First-principles data

GaNiPtSc (#187) by r2SCAN -> electrical resistivity at 300 K 28.8 micro-ohm cm
LuSi<sub>2</sub>SrZn<sub>2</sub> (#164) by r2SCAN -> electrical resistivity at 300 K 48.3 micro-ohm cm
Ta<sub>2</sub>W<sub>5</sub> (#166) by r2SCAN -> electrical resistivity at 300 K 4.8 micro-ohm cm
Cu2Si (P-62m) by PBEsol -> electrical resistivity at 300 K 15.1 micro-ohm cm
NiPdSb (#216) by r2SCAN -> electrical resistivity at 300 K 10.0 micro-ohm cm
AlNi<sub>3</sub>YZn (#10), on the lattice of CaNi3ZnAl by r2SCAN -> electrical resistivity at 300 K 15.3 micro-ohm cm
Nb<sub>2</sub>W (#139) by PBEsol -> electrical resistivity at 300 K 9.2 micro-ohm cm
MoSi<sub>2</sub>Ta<sub>2</sub>Zr (#42) by r2SCAN -> electrical resistivity at 300 K 46.7 micro-ohm cm